1. ZrTaTc2(110) surface (Fm-3m, #225): r2SCAN oxygen adsorption energy calculated with the r²SCAN functional -2.346 eV
2. Sc5ZrN4(100) surface (C2/m, #12): r2SCAN oxygen adsorption energy calculated with the r²SCAN functional -4.30 eV
3. Mn5B3(001) surface (I4/mcm, #140): r2SCAN oxygen adsorption energy calculated with the r²SCAN functional -1.19 eV
4. Ti2Nb3Mo4(11-20) surface (P-3m1, #164): r2SCAN oxygen adsorption energy calculated with the r²SCAN functional -2.679 eV
5. Fe3Ir(110) surface (Fm-3m, #225): r2SCAN oxygen adsorption energy calculated with the r²SCAN functional -0.96 eV, nitrogen adsorption energy calculated with the r²SCAN functional -0.76 eV, difference in adsorption energies (N minus O) at the r²SCAN level 0.199 eV
6. YMgCo2Ni2(011) surface (Imm2, #44): r2SCAN oxygen adsorption energy calculated with the r²SCAN functional -2.079 eV
7. Hf3GeN (Cmcm), (130) surface: r2SCAN oxygen adsorption energy calculated with the r²SCAN functional -3.488 eV
8. TiMo2(110) surface (I4/mmm, #139): r2SCAN oxygen adsorption energy calculated with the r²SCAN functional -2.37 eV, carbon adsorption energy calculated with the r²SCAN functional 0.22 eV, difference in adsorption energies (C minus O) at the r²SCAN level 2.59 eV
9. Co17Ni12(110) surface (I-43m, #217): r2SCAN oxygen adsorption energy calculated with the r²SCAN functional -0.81 eV
10. MoAlGe (Fdd2, #43), slab: large: r2SCAN oxygen adsorption energy calculated with the r²SCAN functional -1.66 eV